r2SCAN+rVV10 predicts that t-phase (P42/nmc) ZrO₂ with 12.5% Ce substitution on the cation sublattice in a clustered, adjacent-site configuration (unstrained Zr₂₈Ce₄O₆₄ supercell) has an ECN of Ce of 7.6, an average bond distance of Ce to its bonded neighbors of 2.293 angstrom, an ECN of Zr of 6.7, an average bond distance of Zr to its bonded neighbors of 2.160 angstrom, an ECN of O of 3.4 and an average bond distance of O to its bonded neighbors of 2.175 angstrom.

r2SCAN+rVV10 predicts that polar orthorhombic (Pca21) ZrO₂ with Ce on 6.25% of the cation sites (in-plane lattice fixed to the polar phase's (111) plane at 0% biaxial strain, most stable orientation of this phase, one Zr₃₀Ce₂O₆₄ special quasirandom structure) has an ECN of Ce of 6.7, an average bond distance of Ce to its bonded neighbors of 2.266 angstrom, an ECN of Zr of 6.7, an average bond distance of Zr to its bonded neighbors of 2.149 angstrom, an ECN of O of 3.4 and an average bond distance of O to its bonded neighbors of 2.153 angstrom.

r2SCAN+rVV10 gives antipolar orthorhombic (Pbca) Hf0.5Zr0.5O2 with Ce on 6.25% of the cation sites (clamped to the polar phase's (111) plane at +1% biaxial strain, in its own lowest orientation, one quasi-random Hf15Zr15Ce2O64 cell) an ECN of Ce of 6.8, an average bond distance of Ce to its bonded neighbors of 2.274 angstrom, an ECN of Hf of 6.9, an average bond distance of Hf to its bonded neighbors of 2.146 angstrom, an ECN of Zr of 6.8 and an average bond distance of Zr to its bonded neighbors of 2.159 angstrom.

r2SCAN+rVV10 gives HfO₂ (Pbcn, SG 60) with cerium at 6.25% of cation sites (in-plane lattice fixed to the polar phase's (111) plane at +3% biaxial strain, most stable orientation of this phase, one Hf₃₀Ce₂O₆₄ special quasirandom structure) an ECN of Ce of 5.9, an average bond distance of Ce to its bonded neighbors of 2.239 angstrom, an ECN of Hf of 5.8, an average bond distance of Hf to its bonded neighbors of 2.091 angstrom, an ECN of O of 2.9 and an average bond distance of O to its bonded neighbors of 2.097 angstrom.

r2SCAN+rVV10 gives polar orthorhombic (Pca21) ZrO₂ with Ce on 6.25% of the cation sites (zero external stress, random alloy modelled by one Zr₃₀Ce₂O₆₄ SQS) an ECN of Ce of 6.7, an average bond distance of Ce to its bonded neighbors of 2.265 angstrom, an ECN of Zr of 6.7, an average bond distance of Zr to its bonded neighbors of 2.149 angstrom, an ECN of O of 3.4 and an average bond distance of O to its bonded neighbors of 2.153 angstrom.

r2SCAN+rVV10 gives monoclinic (P21/c) Hf0.5Zr0.5O2 with Ce on 12.5% of the cation sites (clamped to the polar phase's (111) plane at +2% biaxial strain, in its own lowest orientation, one quasi-random Hf14Zr14Ce4O64 cell) an ECN of Ce of 6.6, an average bond distance of Ce to its bonded neighbors of 2.255 angstrom, an ECN of Hf of 6.7, an average bond distance of Hf to its bonded neighbors of 2.133 angstrom, an ECN of Zr of 6.6 and an average bond distance of Zr to its bonded neighbors of 2.145 angstrom.